Computed values

[LAK] strontium plumbate (Pm-3m, no. 221): Hill-averaged shear modulus G_H = 67.12 GPa, E_Hill = 170.0 GPa, elastic constant C11 = 257.5 GPa, elastic constant C12 = 53.35 GPa, elastic constant C44 = 50.38 GPa, ν (Hill average) = 0.267
[DFT-PBE] cubic perovskite strontium stannate: Hill-averaged shear modulus G_H = 87.69 GPa, E_Hill = 218.1 GPa, elastic constant C11 = 275.1 GPa, elastic constant C12 = 75.04 GPa, elastic constant C44 = 80.31 GPa
[PW91] rhombohedral germanium selenide: Hill-averaged shear modulus G_H = 24.90 GPa, E_Hill = 61.11 GPa, elastic constant C11 = 98.11 GPa, elastic constant C12 = 24.74 GPa, elastic constant C13 = 22.57 GPa
[DFT-PBE] YGaN₂ (P4/mmm, no. 123), at 3 GPa: Hill-averaged shear modulus G_H = 105.0 GPa, E_Hill = 260.1 GPa, elastic constant C11 = 322.1 GPa, elastic constant C12 = 69.29 GPa, elastic constant C13 = 103.7 GPa, elastic constant C33 = 296.6 GPa
[PET-OMat-S+D3(BJ) (machine-learned potential)] TiSn₂SSe₅ (P3m1, no. 156): Hill-averaged shear modulus G_H = 19.72 GPa, E_Hill = 49.89 GPa, elastic constant C11 = 107.5 GPa, elastic constant C12 = 32.39 GPa, elastic constant C13 = 16.57 GPa, elastic constant C33 = 32.18 GPa
[PET-OMat-S (machine-learned potential)] In₂GaTlSb₄ (Pm, no. 6): Hill-averaged shear modulus G_H = 17.59 GPa, E_Hill = 45.54 GPa
[PET-OMAD-S (machine-learned potential)] Ga4PAsSb2 (R3m): Hill-averaged shear modulus G_H = 30.13 GPa, E_Hill = 76.87 GPa, elastic constant C11 = 100.8 GPa, elastic constant C12 = 36.82 GPa, elastic constant C13 = 31.37 GPa, elastic constant C33 = 113.8 GPa
[PET-OMat-S (machine-learned potential)] ordered Ge₀.₃Si₀.₇ (I-4m2, no. 119): Hill-averaged shear modulus G_H = 55.66 GPa, E_Hill = 134.7 GPa, elastic constant C11 = 162.1 GPa, elastic constant C12 = 22.87 GPa, elastic constant C13 = 48.20 GPa, elastic constant C33 = 133.6 GPa
[SevenNet-0 (machine-learned potential)] HgSnSeTe (Ima2, no. 46): Hill-averaged shear modulus G_H = 5.22 GPa, E_Hill = 14.36 GPa, ν (Hill average) = 0.376, v_L (polycrystal) = 1.898 km s⁻¹, v_t (polycrystal) = 0.847 km s⁻¹, θ_D from the mean sound velocity = 91.55 K
[DFT-PBEsol] CdHgS2 (P-4m2): Hill-averaged shear modulus G_H = 16.60 GPa, E_Hill = 45.64 GPa, elastic constant C11 = 89.65 GPa, elastic constant C12 = 38.82 GPa, elastic constant C13 = 54.74 GPa
[vdW-DF] Rb₂PtH₆ (Fm-3m, no. 225): Hill-averaged shear modulus G_H = 6.81 GPa, E_Hill = 17.66 GPa, elastic constant C11 = 23.62 GPa, elastic constant C12 = 9.78 GPa, elastic constant C44 = 6.75 GPa
[DFT (LDA)] CaAg2GeO4 (I-42m): Hill-averaged shear modulus G_H = 10.35 GPa, E_Hill = 30.08 GPa, elastic constant C11 = 131.4 GPa, elastic constant C12 = 109.2 GPa, elastic constant C13 = 98.53 GPa
[PET-OMat-S (machine-learned potential)] Ta4OsFe2Ir (R-3m): Hill-averaged shear modulus G_H = 53.45 GPa, E_Hill = 148.8 GPa, elastic constant C11 = 317.7 GPa, elastic constant C12 = 195.3 GPa, elastic constant C13 = 177.7 GPa, elastic constant C33 = 338.2 GPa
[rigid-ion Morse (force field)] CaSrTi₂O₆ (Fm-3m, no. 225): Hill-averaged shear modulus G_H = 100.5 GPa, E_Hill = 252.7 GPa, elastic constant C11 = 271.0 GPa, elastic constant C12 = 124.1 GPa, elastic constant C44 = 124.0 GPa, ν (Hill average) = 0.257
[SevenNet-l3i5+D3(BJ) (machine-learned potential)] InGa2N3 (P63mc): Hill-averaged shear modulus G_H = 71.61 GPa, E_Hill = 186.2 GPa, elastic constant C11 = 257.7 GPa, elastic constant C12 = 117.3 GPa, elastic constant C13 = 86.86 GPa, elastic constant C33 = 301.8 GPa
[PET-OMat-S (machine-learned potential)] HfZrNbN₃ (P-3m1, no. 164): Hill-averaged shear modulus G_H = 122.2 GPa, E_Hill = 316.4 GPa, elastic constant C11 = 410.1 GPa, elastic constant C12 = 162.3 GPa, elastic constant C13 = 200.4 GPa, elastic constant C33 = 366.1 GPa